Simulation summary

## wolframite-type InVO4, As dopant on an O site (2-fold site), 1 out of 16
r²SCAN+rVV10 results
total magnetization of the cell: 1 Bohr magnetons
highest spin moment of any atom: 0.803 Bohr magnetons

## KIO2F2 (Pca21), Ir dopant on an I site, 1 out of 4
r²SCAN+D3(BJ)-ATM results
total magnetization of the cell: 2 Bohr magnetons
highest spin moment of any atom: 0.776 Bohr magnetons